Simulation summary

We ran r²SCAN on hexagonal Zr7B3 (zirconium boride) (No. 187) and found that its magnetic moment is 0.00 μB/atom. We ran r²SCAN+rVV10 on HfGeAs2 (R-3m) and found that its magnetic moment is 0.00 μB/atom. We ran r²SCAN+rVV10 on tetragonal Th2COTe (No. 119) and found that its magnetic moment is 0.00 μB/atom. When rhombohedral Th2PaGa2P2 (thorium protactinium gallium phosphide) (No. 166) is calculated with r²SCAN (remark: the magnetic order is undecided), the magnetic moment is 0.00 μB/atom.